Computed values

At the optB88-vdW//rev-vdW-DF2 level, the elementary step CHCHCHC* + * → CCHCHC* + H* on Rh(100) (remark: the same calculation in rev-vdW-DF2 missed its lab check) shows an activation energy (E_a) relative to the adsorbed reactant state of 0.41 eV.